1. Ba2MgIn6 in P-3m1, (0001) surface, ending in Mg over Ba and, on the other side, ending in Ba over 3 In: r²SCAN mean surface energy 0.66 J/m², mean tensile surface stress averaged over directions -0.2 N/m